When the reaction Mo((CH3)3CN)2(N(CH3)2)2(g) + 4 N2H4(g) → Mo(s) + 12 HCN(g) + 17 H2(g) is calculated with optB88-vdW//rev-vdW-DF2 (remark: this method missed its lab check, putting depositions too far uphill), the electronic reaction energy is 19.51 eV, the reaction free energy with each gas at 1 bar (200 °C) is -0.74 eV, the reaction free energy with each gas at 1 bar (300 °C) is -4.03 eV and the reaction free energy with each gas at 1 bar (400 °C) is -7.36 eV.